First-principles data

crystal	symmetry	case	functional	result
O9Sr3Ti2Zr	#164	-	GW (G₀W₀@HSE06)	computed lowest direct bandgap 4.483 eV
CdPb3SSeTe2	#8	-	HSE06	computed lowest direct bandgap 1.321 eV; harmonic mean of the directional hole effective masses 0.150 mₑ
CdSSe2TeZn3	#1	uniaxial strain ∥ [001]: +1.6%, transverse dimensions constant	r²SCAN0	computed lowest direct bandgap 2.856 eV
CdSe3Zn2	#156	external pressure of 3 GPa	HISS	computed lowest direct bandgap 2.407 eV